Task: estimate the r2SCAN result for an ordered alloy with Ge on 1 of 8 Si sites in Si (Fd-3m) (neutral Si7Ge cell of symmetry P-43m, in shear on (111) along [11-2], other stresses relaxed).
Answer: true stress in shear at 42% strain 8.82 GPa and true stress in shear at 45.5% strain 8.15 GPa

Task: estimate the r2SCAN result for an O atom (bonded to 2 In and 1 Ga; 3.28 Å from the defect) at interstitial H (charge -1; as a hydroxyl; nearest metals Ga at 2.3 Å, Zn at 2.5 Å, Zn at 2.5 Å, Zn at 2.5 Å and Ga at 2.6 Å) in a-InGaZnO (In:Ga:Zn = 4:2:3) (remark: not checked against measurements; a learned potential made the glass; it may ionize in a larger cell; metals trap two of the electrons, and in HSE06 such forms are almost never as stable as charge +1; without the cell's charged background, about 0.2 eV higher per unit of positive charge; with the core hole its sign may differ).
Answer: O 1s BE shift (initial state only) vs. mean O BE of the defect-free film -0.18 eV and initial-state chemical shift of the O 1s XPS binding energy from the same atom's defect-free value 0.04 eV

Task: estimate the r2SCAN+rVV10 result for the reaction Al-O + H2O → Al-OH + H-O of one molecule with one Al-O bond in Zr₂Al₂O₇ with an amorphous structure (one representative site: d(Al–O) = 1.81 Å, attacked Al neighbors 5 O, leaving O neighbors 1 Al + 2 Zr, ∠Al–O–X = 112°, 133° from this bond) (remark: not checked against measurements; a learned potential made the glass; other bonds change too; the search is unsure in glasses with a metal).
Answer: energy of the pre-reaction complex relative to the gas-phase molecule and the bare glass 0.67 eV

Task: estimate the RPBE//r2SCAN+rVV10 result for the reaction 1/2 F2(g) → F(surface) on initially bare Si0.5Ge0.5(100), with buckled dimers (p(2×2)), after adsorbing 1.6 F per nm² (1.23 nm² cell) (remark: r2SCAN+rVV10 missed its lab check on metals; one random arrangement of the alloy).
Answer: mean ΔE_rxn from zero up to this coverage -4.11 eV

Q: What does PW6B95-D3(BJ)//ωB97X-D3(BJ) give for an intermediate of the gas-phase protolysis Pt(MeCp)(CH3)3 + HI → Pt(MeCp)(CH3)2I + CH4 (singlet state, with the old Pt-C and the new H-C as its only reacting bonds) (remark: not checked against measurements)?
A: The H − H(separated reactants) at 298 K is 65.9 kJ mol⁻¹.

Q: What does r2SCAN give for a Zn atom (bonded to 4 O; to 5 O without the defect; 2.25 Å from the defect) at an O vacancy holding one H (charge +1; as H on metal; the missing O was bonded to 2 Ga and 1 Zn; nearest metals Ga at 1.8 Å, Zn at 2.3 Å, Ga at 2.3 Å, Zn at 3.1 Å and Ga at 3.1 Å) in amorphous In-Ga-Zn oxide (In:Ga:Zn = 1:3:6) (remark: such values missed their lab check; a learned potential made the glass)?
A: The ⁶⁷Zn quadrupole coupling C_Q (eQV_zz/h) is 21.8 MHz and the EFG asymmetry parameter η is 0.45.

Task: estimate the transition-state theory on rev-vdW-DF2//r2SCAN+rVV10 result for the reaction MoO2Cl* + H2 → MoHO2* + HCl on amorphous HfO₂ with 6.7 OH per square nanometre, following O-H* + MoO₂Cl₂ → O-MoO₂Cl* + HCl (at a gas pressure of 10 Pa, in a 1.19 nm² simulation cell) (remark: not checked against measurements; no saddle was found; one patch of a glass that a learned potential made).
Answer: common logarithm of the net per-site reaction rate in s⁻¹ at 150 °C, competition from other reactions ignored -12.3, common logarithm of the net per-site reaction rate in s⁻¹ at 250 °C, competition from other reactions ignored -9.3, common logarithm of the net per-site reaction rate in s⁻¹ at 350 °C, competition from other reactions ignored -7.2 and common logarithm of the net per-site reaction rate in s⁻¹ at 450 °C, competition from other reactions ignored -5.7

Q: What does optB88-vdW//rev-vdW-DF2 give for CH₂C(O)CHCHCHC* + O* → CH₂C(O)CCHCHC* + OH* on Rh(211) (remark: the same calculation in rev-vdW-DF2 missed its lab check)?
A: The E_a relative to separately adsorbed reactants is 1.16 eV.

Q: What does ωB97X-D3(BJ) give for the gas-phase TS for protolytic formation of HfClI₃ from HfI₄ and HCl with release of HI (singlet reaction channel)?
A: The imag. freq. (abs. value) is 458 cm⁻¹ and the total Hirshfeld charge of the reactant 1 fragment is 0.00 e.

Q: What does rev-vdW-DF2 give for adsorbed BHN(C(CH₃)(NCH₃))(CH₃) on the (111) surface of iridium (remark: some starts fell apart, so it may be short-lived)?
A: The Bader net charge Q_ads is -0.01 e, the ΔΦ upon adsorption (1 adsorbate per 1.03 nm²) is -1.43 eV and the largest harmonic frequency of the adsorbed species is 3039 cm⁻¹.

Q: What does rev-vdW-DF2 give for the dissociation of adsorbed CH₂CHCH(CH₂)O into adsorbed CH₂CH(O)CHCH and H on Mo(110)?
A: The d(C–H) at the transition state for the bond being cleaved is 1.49 Å, the modulus of the imaginary harmonic frequency of the transition structure on a rigid slab is 952 cm⁻¹, the net Bader charge of the adsorbate at the transition state is -1.99 e and the change in forward activation energy on including zero-point energy is -0.15 eV.

Q: What does RPBE give for a Si dangling bond with mixed back-bonding (two C, one N) near nitrided-SiO₂-covered 4H-SiC(112̄0) (0.6 Å into the 4H-SiC from interface 2, total charge 0, reaction: Si• + H2O → Si-OH + H) (remark: one path at one site in one model; the bonds that change differ from those named; an end point may not be fully relaxed; not checked against measurements)?
A: The TS energy referenced to the separated reactants, neutral dangling bond and gas-phase H₂O is 1.26 eV and the FS energy referenced to the separated reactants, neutral dangling bond and gas-phase H₂O is 0.79 eV.

Q: What does ωB97X-D3(BJ) give for the gas-phase activation of HCl by Ir(Me-amd)(CO) to give the oxidative addition product IrH(Me-amd)Cl(CO) (Me-amd: N,N'-dimethylacetamidinate)?
A: The q(Ir) (Hirshfeld, product) is 0.24 e.

Task: estimate the r2SCAN ΔSCF result for the B–vacancy complex (B_Si–V_O) in sinoite (disilicon dinitride oxide) (charge -1, atom: N with 1 B at 1.50 Å and 2 Si at 1.73 Å, 1.5 Å from the defect) (remark: such values missed their lab check).
Answer: change in nitrogen 1s binding energy from its perfect-crystal value -0.60 eV, N 1s initial-state CLS vs. defect-free bulk -0.50 eV and final-state term of the N 1s CLS (referenced to the defect-free bulk) -0.10 eV

Task: estimate the transition-state theory on rev-vdW-DF2//r2SCAN+rVV10 result for the etch step (*N)2(*NH)SiH + HF(g) + H2O(g) → (*N)2(*NH)SiF + H2(g) + H2O(g) (HF replacing H, with H2O as the proton's relay) on β-Si3N4(0001) with 6.0 Si-H and 6.0 NH per nm² (periodic surface cell, 1.50 nm² in area) (remark: r2SCAN+rVV10 missed its lab check on barriers).
Answer: log10 of the first-order rate constant in s⁻¹ for reaction of the adsorbed reactant at 25 °C -13.5, log10 of the first-order rate constant in s⁻¹ for reaction of the adsorbed reactant at 250 °C -2.8 and log10 of the first-order rate constant in s⁻¹ for reaction of the adsorbed reactant at 600 °C 2.9

Q: What does r2SCAN+rVV10 give for adsorbed Co cluster of size n = 5 on Cu(111) (most favorable lying-down configuration)?
A: The shortest Co-Co distance in the cluster is 2.34 Å, the shortest distance to a surface Cu atom is 2.41 Å, the cluster net charge from Bader analysis is 0.48 e, the net spin magnetization of the cluster by Hirshfeld partitioning is 10.4 μB and the adhesion energy from a single-point free-cluster reference at the supported geometry (positive if bound) is 8.82 eV.